DFT results

Compound; Space group; System; Theory; Remark; Surface energy [J m⁻²]
AlCu2Ti3 (010); Pmmn; 4.2 Å film; EAM (force field); -; 1.7
GaAlAg2As2I2 (100); C2; 9.2 Å film; r2SCAN meta-GGA; doubtful: it includes the strain energy of another functional's geometry; 0.5